DFT results

Crystal	Space group	System	Functional	Remark	Result
C_Si–F complex near the interface between SiO₂ and the polar faces of 4H-SiC	-	depth 0.8 Å in the 4H-SiC, SiO₂ on Si-face (0001), interface 1	HSE06	one site in one model	net spin moment, q = 0 1 μ_B; highest Hirshfeld atomic spin density, on C, q = 0 0.65 μ_B
an N vacancy with added 2 H near the interface of Si3N4 on the polar faces of Al0.25Ga0.75N	-	1.2 Å into the amorphous Si3N4 from interface 1, the metal face, (0001), of Al0.25Ga0.75N against Si3N4	r2SCAN	one site in one model; the defect moves or rebonds away from this site; not checked against measurements	energy required to remove 2 H as free atoms, with the charge staying at +3 6.50 eV; dissociation energy into 2 free H atoms, Fermi level at the VBM of Al₀.₂₅Ga₀.₇₅N 6.50 eV
trigonal Ni₂Al₃	P3̄m1, No. 164	Hf diffusing by the vacancy mechanism, starting from Hf_Ni + V_Ni, lowest-energy pair with Hf moved to the Al site	PBEsol on r2SCAN geometries	not checked against measurements; an upper bound; activation energies built on it missed their lab check	in-plane migration barrier, (001) plane 2.25 eV; upper limit on the migration energy for diffusion in all three dimensions 2.44 eV; E_saddle,max (solute hops) − E_min (solute–vacancy pair) 1.57 eV
interstitial H in non-crystalline In-W oxide of metal ratio In:W = 14:1	-	simulation cell of 156 atoms, sample ID 4	r2SCAN + transition-state theory	a learned potential made the glass; the activation energy is too high, to judge by measurements on In-Ga-Zn oxides	log10 of the defect diffusion coefficient in cm²/s for charge state +1 at 100 °C -16.9; log10 of the defect diffusion coefficient in cm²/s for charge state +1 at 200 °C -13.9; log10 of the defect diffusion coefficient in cm²/s for charge state +1 at 300 °C -11.9; log10 of the defect diffusion coefficient in cm²/s for charge state +1 at 400 °C -10.5
Si0.5Ge0.5(100)-(2×1), with one H on each dimer atom	-	etch step (*Si)Si(OH)3 + H2O(g) → *SiH + Si(OH)4(g) (H2O breaking the last Si-Si back bond; once the site has reacted with 2 H2O), at the Si that starts bonded to O at 1.63, O at 1.64, O at 1.64 and Si at 2.35 Å, whose 2.35 Å bond breaks, 1.22 nm² cell	transition-state theory on rev-vdW-DF2//r2SCAN+rVV10	r2SCAN+rVV10 missed its lab check on barriers; one random arrangement of the alloy	log10 of the reaction rate per free site in s⁻¹ from the gas phase at 1 Torr and 25 °C -14.0; log10 of the reaction rate per free site in s⁻¹ from the gas phase at 1 Torr and 250 °C -7.2; log10 of the reaction rate per free site in s⁻¹ from the gas phase at 1 Torr and 600 °C -3.5; log10 k (k in s⁻¹, reaction from the adsorbed state, 25 °C) -9.7; log10 k (k in s⁻¹, reaction from the adsorbed state, 250 °C) -0.4; log10 k (k in s⁻¹, reaction from the adsorbed state, 600 °C) 4.4
rutile GeO₂	P4₂/mnm, No. 136	Y dopant on a Ge site (YGe), charge 0, spin 1/2, about Cs symmetry, nucleus: O with 2 Ge at 1.93 to 1.96 Å and 1 Y at 2.30 Å, with the most spin	r2SCAN on HSE06 geometries	in a test radical the isotropic part was over 25% off the all-electron value	¹⁷O Fermi contact term -58.3 MHz; A_dip(¹⁷O) (A∥ = A_iso + 2A_dip) -75.7 MHz
Pd atom inserted into amorphous Ti₃₈B₂₅N₃₇	-	optimized from starting points in the largest free-volume pockets, avg. over sites	RPBE on r2SCAN geometries	not checked against measurements; a learned potential made the glass	solution energy relative to bulk Pd 0.82 eV
amorphous Ga-Zn oxide (Ga:Zn = 1:1)	-	O atom (bonded to 3 Ga; 2.77 Å from the defect) at an O vacancy holding two H (charge +2; as one H on metal and a hydroxyl; the missing O was bonded to 2 Ga and 1 Zn; nearest metals Ga at 1.9 Å, Ga at 1.9 Å, Ga at 3.5 Å, Zn at 3.8 Å and Ga at 3.8 Å)	HSE06 on r2SCAN geometries	such values missed their lab check; a learned potential made the glass; includes a lasting rearrangement of the glass	¹⁷O C_Q 4.50 MHz
monoclinic ZrO2	P21/c	Tc on Zr's site, charge +1, spin 1, about C1 symmetry, nucleus: O with 1 Tc at 2.13 Å, 3 Zr at 2.20 to 2.31 Å and 1 O at 2.42 Å, 2.13 Å from the atom with the most spin	HSE06	-	¹⁷O Fermi contact term 1.82 MHz; A_dip(¹⁷O) (A∥ = A_iso + 2A_dip) 3.44 MHz; eQV_zz/h at the ¹⁷O nucleus -4.31 MHz; asymmetry parameter η 0.17; Voronoi spin population of the atom -0.003 electrons; atomic s spin population ρ_s (PAW sphere) -0.001 electrons
rhombohedral ZnInGaO₄	R3m, No. 160	Mn dopant on an In site (MnIn), ordered host, defect charge +1, spin moment 3 μ_B per defect, carrier scattering of phonons omitted, defect density 1E20/cm³, 300 K, single-mode RTA	HSE06 (partly with r2SCAN force constants) + T-matrix and Boltzmann transport	the same calculation in r2SCAN missed its lab check on dopants that give free carriers; the defect's scattering is probably a little low; leaves out scattering by the defect's spin or reorientation; the change in the bonds probably reaches beyond the atoms calculated; the real, disordered material conducts heat much less well	frequency at which the cumulative κ_L reaches 50% of its total 1.7 THz; phonon MFP at 50% thermal conductivity accumulation 180 nm
SiH₃CH₃* → SiH₂CH₃* + H* on CoSi₂(111), Si-terminated, 0.7 iPr-DAD nm⁻² precoverage	-	1.49 nm² cell, iPr-dad: 1,4-diisopropyl-1,4-diazabutadiene	harmonic transition-state theory on rev-vdW-DF2	this method missed its lab check on clean surfaces' barriers; DFT didn't follow the whole path; an earlier saddle may be higher	log10 k_fwd (s⁻¹) at 200 °C 11.2; log10 k_fwd (s⁻¹) at 300 °C 11.2; log10 k_fwd (s⁻¹) at 400 °C 11.2; log10 of the backward rate constant in site⁻¹ s⁻¹ at 300 °C and unit coverages 4.5
amorphous Ga₂O₃	-	O atom (bonded to 3 Ga; 2.48 Å from the defect) at an O vacancy holding one H (charge -1; as H on metal; the missing O was bonded to 3 Ga; nearest metals Ga at 2.0 Å, Ga at 2.0 Å, Ga at 2.6 Å, Ga at 2.7 Å and Ga at 3.0 Å)	r2SCAN	not checked against measurements; a learned potential made the glass; metals trap two of the electrons; without the cell's charged background, about 0.2 eV higher per unit of positive charge; with the core hole its sign may differ	initial-state O 1s core-level binding energy shift relative to the O average in the defect-free film 0.03 eV; initial-state oxygen 1s core-electron binding energy minus that of the same atom without the defect -0.27 eV
α-cristobalite SiO₂(101) surface with 2.4 OSi(CH3)3 and 2.4 OH groups per nm²	-	C atom (in a molecule with no bond to the surface; bonded to 3 H and C; one of 3 alike) of intact adsorbed tBuCOOH, adsorption density 0.61 nm⁻²	r2SCAN on r2SCAN+rVV10 geometries	one of several forms of this termination; at best metastable, as a reacted form is lower	net Bader charge of the carbon atom in the ground state 0.02 e; QTAIM charge of C in the presence of the core hole, including the hole's charge -1.09 e; core-hole-induced increase in the adsorbate's Bader electron count (overestimates CT) 0.07; highest minus lowest initial-state C 1s core-level shift (CLS) among like atoms 0.24 eV
amorphous In-Ga-Zn-O (In:Ga:Zn = 2:1:3)	-	O atom (bonded to 2 In and 2 Zn; 3.13 Å from the defect) at an O vacancy (charge 0; the missing O was bonded to 1 Ga and 3 Zn; nearest metals Ga at 1.6 Å, Zn at 1.7 Å, Zn at 1.9 Å, Zn at 2.4 Å and Zn at 3.4 Å)	r2SCAN	not checked against measurements; a learned potential made the glass; with the core hole its sign may differ	initial-state O 1s core-level binding energy shift relative to the O average in the defect-free film -0.25 eV; initial-state oxygen 1s core-electron binding energy minus that of the same atom without the defect 0.00 eV
reaction Ir(C2H4)2(acac)* → Ir(C2H4)2* + acac* on Ir(211) precovered with 6.6 CH3 per nm²	-	1.82 nm² cell, acac: acetylacetonate	optB88-vdW//rev-vdW-DF2	the same calculation in rev-vdW-DF2 missed its lab check on clean surfaces' barriers; the barrier may be far too high, as the path may not begin at the reactant's lowest pose; DFT didn't follow the whole path; it binds differently on the clean surface	difference in gas-referenced transition-state energy between the covered and clean surfaces (covered − clean) 3.18 eV
tetragonal ordered In₀.₅Al₀.₅P	P4̄m2, No. 115	interstitial Si atom (Siᵢ)	HSE06	a lower state may be missing; a charge may not be stable; this method missed its lab check	triple donor level (+2/+3) above E_v 0.27 eV; triple donor level (+2/+3) below E_c 2.00 eV; acceptor level (-1/0) above E_v 2.08 eV; acceptor level (-1/0) below E_c 0.19 eV; double acceptor level (-2/-1) above E_v 2.11 eV; double acceptor level (-2/-1) below E_c 0.16 eV